According to DFT (LDA), the (110) surface of Ti3Cu2 (No. 139) (6.5 Å thick film) has a DOS within ~0.2 eV of EF of 1.062 states/eV per atom.

At the r²SCAN+D3(BJ) level, NbPt2Pd6 (No. 12) shows a DOS within ~0.2 eV of EF of 0.775 states/eV per atom.